[PBE0-D4//rev-vdW-DF2] bulk crystalline platinum acetylacetonate [Pt(acac)2], crystalline molecular solid, P1̄ symmetry, primitive-cell Z = 1 (remark: the same calculation in rev-vdW-DF2 missed its lab check on differences between like compounds): static sublimation energy (no vibrations) = 121.9 kJ/mol, sublimation enthalpy at 298 K = 116.8 kJ/mol, D4 dispersion part of the static sublimation energy = 125.2 kJ/mol
[r2SCAN-D4//rev-vdW-DF2] sublimation In2(C7H17N2O)2(Me)4(s) → In2(C7H17N2O)2(Me)4(g) (C7H17N2O has SMILES CN(C)CC([O-])CN(C)C), molecular crystal, space group P-1, 1 formula unit per primitive cell, an ordered model of a disordered crystal (remark: the same calculation in rev-vdW-DF2 missed its lab check on differences between like compounds): static sublimation energy (no vibrations) = 128.1 kJ/mol, sublimation enthalpy at 298 K = 125.9 kJ/mol, D4 dispersion part of the static sublimation energy = 90.0 kJ/mol